Calculations on orthorhombic CdHg2F6 [Cmce, orthorhombic] with r2SCAN yield a shear modulus G of 21 GPa and a Young's modulus (Y) of 57 GPa.

With r2SCAN, we obtain for Li13Ti15C135 [Cmmm] a shear modulus G of 104 GPa and a Young's modulus (Y) of 250 GPa.

Calculations on scheelite-type MoSrO4 [I41/a, tetragonal] with r2SCAN yield a shear modulus G of 36 GPa and a Young's modulus (Y) of 92 GPa. When it is measured, the shear modulus is 33.4 GPa (Hill average from single-crystal elastic constants, ultrasonic pulse) and the Young's modulus is 87 GPa.

Calculations on cubic Fe2Ni3Y3O12 [Ia-3d, cubic] with r2SCAN+U yield a shear modulus G of 77 GPa and a Young's modulus (Y) of 199 GPa.